According to PW6B95-D3(BJ)//ωB97X-D3(BJ), the gas-phase addition of HCl to MoOF₄ to form Mo(OH)ClF₄ (remark: not checked against measurements) has a heat of reaction ΔH at 298 K of 55.9 kJ/mol.
At the PBEsol level, the Si atom adsorbed on the Si termination of MnP-type PdSi(100) (unreconstructed) (remark: not checked against measurements; another, rearranged cut of this plane is lower; this ideal face wouldn't be stable in equilibrium) shows an effective formation energy (stoichiometric bulk reference, 300 °C) of -0.58 eV.